DFT results

amorphous Si3N4 with 4.3 NH2 and 4.3 NH per nm², reaction N-H* + Hf(NO3)4 → N-Hf(NO3)3* + HNO3 at a full inhibitor layer of acetylacetone (enol) (bound by Hacac + NH2* → C5H7O2* + NH3; 3.4 per nm²), 1.16 nm² cell, gas at 10 Pa by transition-state theory on r2SCAN+rVV10 (remark: not checked against measurements; from a constrained structure, not a true saddle; its edge-sharing tetrahedra may be unusually reactive; one patch of a glass that a learned potential made; the final products' energy is unknown; the slab has a lower form; with estimated vibrations) -> log10 of the net turnover frequency in s⁻¹ at 150 °C, neglecting competing reactions -47.7, log10 of the net turnover frequency in s⁻¹ at 250 °C, neglecting competing reactions -37.3, log10 of the net turnover frequency in s⁻¹ at 350 °C, neglecting competing reactions -31.9
BCl3 adsorbed on Mo(321) already carrying 23.4 B adatoms per square nanometre, slab area 1.11 × 10⁻¹⁴ cm² per cell by r2SCAN+rVV10//rev-vdW-DF2 (remark: the same calculation in rev-vdW-DF2 missed its lab check on clean surfaces; the surface itself rearranges; the layer rearranges into a lower form than its reference; an adsorbed state may be short-lived; the layer has a lower arrangement that the search missed) -> ΔE_ads (negative for stable adsorption) -1.01 eV, shift in adsorption energy vs. the clean surface (positive if weaker) 1.65 eV
amorphous In-Ga-Zn oxide (In:Ga:Zn = 1:4:1), In atom (bonded to 6 O; to 5 O without the defect; 2.92 Å from the defect) at interstitial H (charge -1; as a hydroxyl; nearest metals Ga at 2.4 Å, Ga at 2.5 Å, In at 2.6 Å, Ga at 2.7 Å and In at 2.9 Å) by r2SCAN (remark: such values missed their lab check, which had only other elements; a learned potential made the glass; metals trap two of the electrons, and in HSE06 such forms are almost never as stable as charge +1; includes a lasting rearrangement of the glass) -> QCC C_Q for In-115 190 MHz, electric field gradient asymmetry parameter 0.79
bare W(110) surface, reaction Mo(CO)6 → Mo(CO)5* + CO* at a full inhibitor layer of methanesulfonic acid (bound by MeSO3H → CH3SO3* + ½ H2; 6.1 per nm²), 1.48 nm² surface unit cell, gas-phase pressure of 10 Pa by transition-state theory on rev-vdW-DF2//r2SCAN+rVV10 (remark: not checked against measurements; from a constrained structure, not a true saddle; with estimated vibrations) -> log10 of the rate constant from the adsorbed state in s⁻¹ at 250 °C -65.7
amorphous 4:2:3 indium-gallium-zinc oxide, Zn atom (bonded to 4 O at 1.95 to 2.02 Å), undefected host, quenched structure no. 5 by LAK on r2SCAN geometries (remark: such values missed their lab check; a learned potential made the glass) -> ⁶⁷Zn quadrupolar coupling constant C_Q 19.4 MHz
tetragonal perovskite barium metatitanate, Co substitutional on Ba (CoBa) by HSE06 (remark: the perfect host is probably unstable at 0 K; less sure for a partly filled d or f shell; a charge may not be stable; the carriers may be the host's own; the host's gap is unsure; this method missed its lab check) -> transition level (3+/+) above E_v 0.24 eV, transition level (3+/+) below E_c 3.13 eV
cleavage of the Si–O bond by aqueous HF2⁻ in the Si(OH)3-OSiH3 cluster model of SiO2, explicit solvation by 3 further H2O, 1 mol dm⁻³ etchant, by an associative mechanism by ωB97M-V/C-PCM//B3LYP-D4 (remark: this method missed its lab check) -> relative Gibbs energy of the pre-reactive complex (25 °C, separated reactants as zero) 18.9 kJ/mol, Gibbs free energy of the first transition state (Si-F bond formation and H transfer) relative to the separated reactants at 25 °C 46.0 kJ/mol, Gibbs free energy change for forming the intermediate adduct from the separated reactants at 25 °C 30.8 kJ/mol, ΔG(TS2, Si–O cleavage + H transfer) vs. separated reactants at 25 °C 41.6 kJ/mol, Gibbs free energy change from the separated reactants to the product complex at 25 °C 6.2 kJ/mol
an adlayer of acac on Al/Sc-terminated Al3Sc(111), 1.16 nm² cell, acac: acetylacetonate by optB88-vdW//rev-vdW-DF2 (remark: not checked against measurements; at best metastable in rev-vdW-DF2; a forced packing, past saturation) -> Ē_f per adsorbate (θ = 5.2 nm⁻², zero of energy: CH4(g), H2O(g), H2(g)) 4.34 eV
wurtzite aluminium nitride, Gd substitutional on Al (GdAl), direction-averaged, at a neutral defect density of 1e20 cm^-3 by HSE06 (partly with r2SCAN force constants) + T-matrix and Boltzmann transport (remark: the same calculation in r2SCAN missed its lab check) -> lattice thermal conductivity at 300 K with defect scattering from the mass difference only 127 W/m·K, lattice thermal conductivity κ_L at 300 K including only the force-constant perturbation of the defect 173 W/m·K
non-polar orthorhombic (Pbcn) HfO2 with Al on 3.12% of the cation sites and F on 1.56% of the anion sites, stress-free, one quasi-random Hf31AlO63F cell by PBEsol (remark: not checked against measurements) -> minimum pseudocubic lattice parameter 4.895 Å, intermediate pseudocubic lattice parameter 5.185 Å, longest pseudocubic axis 5.701 Å
m-hafnium(IV) oxide, missing Hf atom (VHf), μ_tot(q = -2) = 0 μB, μ_tot(q = -3) = 1 μB, q = -3 in a metastable atomic configuration by r2SCAN (remark: one charge is never the lowest (negative U)) -> mass-weighted atomic displacement between the relaxed -2 and -3 charge states 7.66 amu^½ Å, max. atomic displacement, -2/-3 1.13 Å
rock-salt TiC (space group Fm-3m), Si on C's site by PBEsol (remark: not checked against measurements) -> formation energy relative to the unstrained crystal at -1.5% hydrostatic volume strain 268 meV, formation energy relative to the unstrained crystal at +1.5% hydrostatic volume strain -262 meV, E_f(ε) − E_f(0) for biaxial strain ε = -2% in the (001) plane 586 meV, E_f(ε) − E_f(0) for biaxial strain ε = +2% in the (001) plane -514 meV, change in defect formation energy at -1% strain under uniaxial stress along [100] 117 meV, change in defect formation energy at +1% strain under uniaxial stress along [100] -108 meV
alpha-quartz silicon(IV) oxide (space group P3221), S substitutional on O (SO), defect charge of 0 by r2SCAN (remark: such values missed their lab check) -> defect-induced change in the 1s binding energy of one oxygen atom 3.2 Å from the center of the defect (initial-state model, relative to the perfect crystal) -0.11 eV, defect-induced change in the 1s binding energy of one oxygen atom 3.4 Å from the center of the defect (initial-state model, relative to the perfect crystal) -0.02 eV, defect-induced change in the 1s binding energy of one oxygen atom 3.8 Å from the center of the defect (initial-state model, relative to the perfect crystal) 0.09 eV, defect-induced change in the 1s binding energy of one oxygen atom 4.9 Å from the center of the defect (initial-state model, relative to the perfect crystal) -0.10 eV
clean Si(100)-p(2×2) surface with asymmetric dimers, S atom (bonded to C, and to Si of the surface) of intact adsorbed COS, at a coverage of 0.85/nm² by HSE06 ΔSCF on r2SCAN+rVV10 geometries (remark: its lab check passed, but had no case like this; partly dissociated, with a bond stretched by over 18%) -> E_B(S 2p3/2) (adsorbate-free surface E_vac = 0, calibrated to one experimental line) 166.75 eV
amorphous In-Ga-O with In:Ga = 1:5, O atom (bonded to 3 Ga at 1.85 to 1.98 Å) (the lower in coupling of 2 such), undefected host, quenched structure no. 1 by r2SCAN (remark: such values missed their lab check; a learned potential made the glass) -> C_Q (e²qQ/h) of ¹⁷O 4.93 MHz, electric field gradient asymmetry parameter 0.39
amorphous InGaZnO4 generated with a cooling rate of 270 K/ps, H atom (neighbours Ga at 1.79 Å (which has 5 O), In at 1.97 Å (5 O); nearest O at 2.45 and 2.56 Å) at an O vacancy holding one H (charge 0; as H on metal; the missing O was bonded to 2 In and 1 Ga; nearest metals In at 2.0 Å, Zn at 2.2 Å, Zn at 2.6 Å, Zn at 2.7 Å and Ga at 2.9 Å) by LAK on r2SCAN geometries (remark: not checked against measurements; a learned potential made the glass; it may ionize in a larger cell) -> ¹H Fermi contact hyperfine coupling 26.8 MHz, principal value of A(¹H) with the smallest magnitude 25.0 MHz, A_mid(¹H) (hyperfine principal value of intermediate magnitude) 26.1 MHz, strongest principal hyperfine coupling to the hydrogen-1 nucleus 29.3 MHz
fluorinated wz-ZnO(10-10), 11.9 F nm⁻², reaction Zn* + 2 F* + 2 HBr(g) → Zn vacancy + ZnBr2(g) + 2 HF(g) at a top Zn atom (originally bonded to 4 F and 1 O), periodic surface cell, 1.34 nm² in area by rev-vdW-DF2//r2SCAN+rVV10 (remark: r2SCAN+rVV10 missed its lab check on which materials etch; the surface is metastable, as it has a lower form) -> overall energy of reaction per atom etched 0.68 eV
HI(ads) on hex. MoSi2(10-11) (Si-term.) by optB88-vdW//rev-vdW-DF2 (remark: the same calculation in rev-vdW-DF2 missed its lab check; some starts fell apart, so it may be short-lived) -> ΔE_ads (negative for stable adsorption) -0.36 eV
the reaction P2* → 2 P* on Ru(10-15) by rev-vdW-DF2 (remark: not checked against measurements) -> ΔE of reaction with adsorbates at infinite separation -1.78 eV
CsCl-type AgZn by r2SCAN + Boltzmann transport (remark: this method missed its lab check) -> phonon-limited electron mean free path at 295 K, calculated as ρλ divided by the phonon-limited resistivity 15.2 nm, electronic mean free path at 295 K, weighted by contribution to the current 15.7 nm
oxygen vacancy near the a-La2O3/a-SiO2 interface, 0.5 Å into the amorphous La2O3 from interface 1, total charge +2, reaction: H in the O vacancy + H on a nearby anion → the vacancy + H2 by HSE06 (remark: one path at one site in one model; more than one step, with one saddle converged; not checked against measurements) -> energy barrier from the initial state to the transition state 3.65 eV
solid Hf(C5Me5)(C7H15N2)(Me)2 (C7H15N2 has SMILES CCN=C[N-]C(C)(C)C), molecular crystal, SG P21/c, 4 f.u./primitive cell, hypothetical packing from the Zr analog, disordered structure modeled as ordered by rev-vdW-DF2 -> mean Hf-N bond length 2.272 Å, mean Hf-C bond length 2.435 Å, shortest intermolecular d(H···H) 2.10 Å, shortest intermolecular C···H distance 2.90 Å, shortest intermolecular d(C···C) 3.53 Å
SiMe3(OH) adsorbed on TiN(111), with a full layer of NH in the places of the next N, coverage 1.08 per nm², intact by r2SCAN+rVV10 (remark: an idealized termination) -> q_ads (Bader, net) -0.02 e, work function change upon adsorption 0.34 eV
OH-terminated α-Al2O3(0001) with 15.3 bridging OH nm⁻², band of the Hf-Cl stretch of Cl bonded to Hf (one mode per cell) at the reacting site after the step O-H* + O-HfCl3* → (O)2HfCl2* + HCl (earlier: HfCl4 binds at O-H and loses Cl as HCl), computational cell 1.4 nm² in area by r2SCAN+rVV10 (remark: the product may have lower forms) -> mean length of the bonds involved in the stretch 2.407 Å, longitudinal Cartesian force constant between the bonded atoms 10.0 eV/Å²